Simulation summary

Task: estimate the HSE06 ΔSCF on r²SCAN+rVV10 geometries result for an O atom (bonded to C) of intact adsorbed W(CO)6 on hydroxylated monoclinic HfO2(-111), with 2.3 terminal OH and 2.3 bridging OH per nm² (coverage 0.76 per nm²) (remark: its lab check passed, but had no case like this; a bond of the surface opens).
Answer: E_B(O 1s) (adsorbate-free surface E_vac = 0, calibrated to one experimental line) 537.93 eV and O 1s BE shift from the substrate signal 2.73 eV

Task: estimate the PBEsol ΔSCF on r²SCAN+rVV10 geometries result for a surface O atom (bonded to 4 Mg, and to Si of the adsorbate; 0.5 Å above the adsorbate-free surface's top heavy atom) beside intact adsorbed SiCl4 on clean MgO(100) surface (coverage 0.71 per nm²) (remark: its lab check passed, but had no case like this; a bond of the surface opens).
Answer: E_B(O 1s) (adsorbate-free surface E_vac = 0, calibrated to one experimental line) 536.10 eV and O 1s BE shift from the substrate signal 2.06 eV

Task: estimate the r²SCAN ΔSCF on r²SCAN+rVV10 geometries result for an O atom (in C6H5CoO; bonded to C, and to Ir of the surface) of reacted CoCp(CO)2 (split into C6H5CoO (on Ir) and CO (on Ir)) on (2×2) phase of fcc-site O on Ir(111) at 1/4 ML coverage (coverage 0.98 per nm²) (remark: its lab check passed, but had no case like this; other products may be lower).
Answer: oxygen 1s electron binding energy below the Fermi level after calibration against a single experimental peak 531.02 eV

Q: What does r²SCAN ΔSCF on r²SCAN+rVV10 geometries give for a surface O atom (bonded to H and Ge, and to Mo of the adsorbate; level with the adsorbate-free surface's top heavy atom) beside the adsorbed product of the step O-H* + MoO2Cl2 → O-MoO2Cl* + HCl on Ge(100)-(2×1):H,OH with one of each on every dimer and all OH along the same edge of the row (coverage 0.78 per nm²) (remark: its lab check passed, but had no case like this; the product may have lower forms)?
A: The E_B(O 1s) (adsorbate-free surface E_vac = 0, calibrated to one experimental line) is 536.38 eV.

Q: What does RPBE ΔSCF on r²SCAN+rVV10 geometries give for an O atom (bonded to H and S; donating an H bond to O) of intact adsorbed MeSO3H on 0.25 ML O(hcp)/Ru(0001)-(2×2) (coverage 0.99 per nm²) (remark: its lab check passed, but had no case like this; at best metastable, as a reacted form is lower)?
A: The oxygen 1s electron binding energy below the Fermi level after calibration against a single experimental peak is 533.02 eV.

Q: What does PBEsol ΔSCF on r²SCAN+rVV10 geometries give for a surface O atom (bonded to H and 2 Zn; accepting an H bond from O; 0.3 Å above the adsorbate-free surface's top heavy atom) beside reacted HBr (split into Br (on Zn) and H (on O)) on hydroxylated wurtzite ZnO(0001), with 5.6 bridging OH per nm² (coverage 0.92 per nm²) (remark: its lab check passed, but had no case like this; the slab has an unscreened polarization field; the slab's own field lowers the top's lines by roughly 0.2 eV against the substrate's; other products may be lower)?
A: The E_B(O 1s) (adsorbate-free surface E_vac = 0, calibrated to one experimental line) is 534.80 eV and the O 1s BE shift from the substrate signal is 1.27 eV.

Task: estimate the PBEsol ΔSCF on r²SCAN+rVV10 geometries result for a surface O atom (bonded to H and 3 Al; 2.6 Å below the surface's top heavy atom; one of 7 alike) of chlorinated α-Al2O3(0001), with 5.1 terminal Cl and 5.1 bridging OH per nm² (remark: its lab check passed, but had no case like this).
Answer: O 1s binding energy (referenced to the vacuum level, calibrated to one measured line) 540.35 eV and O 1s BE shift from the substrate signal 2.31 eV

Q: What does PBEsol ΔSCF on r²SCAN+rVV10 geometries give for an O atom (in C4O4W; bonded to C, and to Ru of the surface; O-C 1.19 Å, O-surface Ru 2.29 Å) of reacted W(CO)6 (split into C4O4W (on Al and Ru) and 2 × CO (on Ru)) on clean RuAl(110) surface (coverage 1.00 per nm²) (remark: its lab check passed, but had no case like this; other products may be lower)?
A: The oxygen 1s electron binding energy below the Fermi level after calibration against a single experimental peak is 531.78 eV.